DFT results

Al0.375Ga0.625N/In0.125Ga0.875N on Al0.375Ga0.625N(0001) by HSE06 + spin-orbit coupling -> electron barrier from the first layer into the second -0.811 eV, calculated first layer's gap 4.03 eV, calculated second layer's gap 2.73 eV
PbGeO3/NaSbO3 heterostructure on La0.5Y0.5GaO3(001) by a dielectric-dependent hybrid + spin-orbit coupling (remark: this method failed a lab check: barrier for electrons) -> electron barrier from the first layer into the second 1.14 eV